Simulation summary

Task: estimate the HSE06 hybrid DFT result for ordered In0.125Al0.875N in Cm.
Answer: theoretical band gap 4.53 eV

Q: What does r2SCAN meta-GGA give for Cs6BaBi4Zr4O18 in P2/m?
A: The density is 6.03 g/cm³, the energy above competing phases is 75 meV/atom and the cohesive energy is 5.04 eV/atom.

Task: estimate the r2SCAN+D4 result for HfMo6S14Br6Cl6 in R-3m.
Answer: density 3.72 g/cm³ and energy above competing phases -6 meV/atom

Task: estimate the HSE06 hybrid DFT result for Sr2LaTaO6 in P2_1/c.
Answer: theoretical least direct gap 5.50 eV

Task: estimate the HSE06+D3 result for CuHg2AlSe4 in I-4.
Answer: theoretical least direct gap 0.99 eV, theoretical band gap with spin-orbit coupling 0.90 eV, density 6.92 g/cm³ and energy above competing phases 3 meV/atom

Q: What does r2SCAN+rVV10 give for a BaZnS2(22-1) slab in C2/c?
A: The surface energy is 0.49 J/m2.

Task: estimate the r2SCAN meta-GGA result for a SrMoN2(10-11) slab in P6_3/mmc.
Answer: surface energy 1.07 J/m2

Task: estimate the r2SCAN meta-GGA result for CsBiO3 in R-3.
Answer: density 6.39 g/cm³, energy above competing phases -28 meV/atom and cohesive energy 3.51 eV/atom

Task: estimate the r2SCAN meta-GGA result for ordered HfGa0.5Al0.5 in I4_1md.
Answer: volume 18.8 Å³/atom

Task: estimate the r2SCAN meta-GGA result for Rh5IrSe8 in P2/m.
Answer: energy above competing phases 19 meV/atom and states at Fermi level 0.27 per eV per atom

Q: What does r2SCAN meta-GGA give for Mn2Pd in Immm?
A: The volume is 14.7 Å³/atom.

Task: estimate the r2SCAN+rVV10 result for MnIn17Ga18As35Se in Pm.
Answer: formation energy -0.39 eV/atom

Task: estimate the HSE06 hybrid DFT result for Cu2Ga2W3MoO16 in Pc.
Answer: volume 11.0 Å³/atom

Q: What does r2SCAN meta-GGA give for the (112) surface of CoScO3 in Pnma (no spin)?
A: The surface energy is 1.82 J/m2.

Task: estimate the r2SCAN meta-GGA result for Ni3AsTe2 in P6_3/mmc.
Answer: volume 18.7 Å³/atom

Q: What does r2SCAN meta-GGA give for TlAsF6 (thallium(I) hexafluoroarsenate) in R-3?
A: The net magnetic moment is 0.00 μB/atom.